Simulation summary

HfCoGe [P-62c, no. 190], Ir substituting for Co (IrCo) (next to 6 Ge and 3 Hf), 1 in every 12 substituted
functional: vdW-DF3-opt2
density of states within about 0.4 eV of the Fermi level: 0.443 states/eV per atom

WRh5 [P-62m, no. 189], neutral Rh-on-W antisite (RhW), cell size N_atoms = 36
functional: DFT (r2SCAN)
density of states within about 0.4 eV of the Fermi level: 1.074 states/eV per atom

Ba2Tb2Co4O11 [Pmmm, no. 47], neutral Co monovacancy (VCo) (6-fold site), cell size N_atoms = 38
functional: DFT-PBEsol
density of states within about 0.4 eV of the Fermi level: 1.214 states/eV per atom
spin polarisation near the Fermi level: -81.17 %
net spin moment of the cell: 33.96 μB
largest spin moment on one atom: 6.019 μB

Co6NiSi7 [C2/m, no. 12]
functional: DFT (r2SCAN)
density of states within about 0.4 eV of the Fermi level: 0.379 states/eV per atom
spin polarisation near the Fermi level: -34.60 %
largest spin moment on one atom: 0.914 μB

AmCl3 [P6_3/m, no. 176], neutral Am monovacancy (VAm), cell size N_atoms = 24
functional: DFT (r2SCAN)
remark: doubtful
density of states within about 0.4 eV of the Fermi level: 0.729 states/eV per atom
spin polarisation near the Fermi level: 96.26 %

Ba2SrCa [F-43m, no. 216]
functional: AM05
density of states within about 0.4 eV of the Fermi level: 1.459 states/eV per atom

kotulskite (PdTe) [P6_3/mmc, no. 194], I substituting for Te (ITe), 1 in every 16 substituted
functional: DFT (LDA)
density of states within about 0.4 eV of the Fermi level: 0.531 states/eV per atom

Mg4GaPb [P4/mmm, no. 123]
functional: MS-PBEl
density of states within about 0.4 eV of the Fermi level: 0.339 states/eV per atom

Hf2TaSnS8 [P3m1, no. 156], neutral S monovacancy (VS) (site 7 of 8), cell size N_atoms = 48
functional: rVV10
density of states within about 0.4 eV of the Fermi level: 0.325 states/eV per atom

HfIr2Zn [Fm-3m, no. 225]
functional: rev-vdW-DF2
remark: doubtful
density of states within about 0.4 eV of the Fermi level: 0.176 states/eV per atom

La12Y3In [P4/mmm, no. 123], neutral In self-interstitial (In_i), cell size N_atoms = 32
functional: DFT-PBEsol
density of states within about 0.4 eV of the Fermi level: 1.330 states/eV per atom

YPb3 [Pm-3m, no. 221], Ca substituting for Y (CaY), 25% Ca substitution
functional: LDA (VWN)
density of states within about 0.4 eV of the Fermi level: 0.548 states/eV per atom

GeS [Imma, no. 74]
functional: DFT (LDA)
density of states within about 0.4 eV of the Fermi level: 0.084 states/eV per atom

Mg3ZrPt2 [Pmc21], neutral Mg vacancy (next to 6 Mg, 4 Pt and 2 Zr), 24-atom cell
functional: r2SCAN-L
density of states within about 0.4 eV of the Fermi level: 0.543 states/eV per atom

Hf6C5 [R-3m, no. 166], neutral Hf self-interstitial (Hf_i), cell size N_atoms = 33
functional: hybrid DFT (HSE06)
density of states within about 0.4 eV of the Fermi level: 0.347 states/eV per atom

ScHfRuNi [F-43m], Au substituting for Ru, 1 in 8
functional: hybrid DFT (HSE06)
density of states within about 0.4 eV of the Fermi level: 0.537 states/eV per atom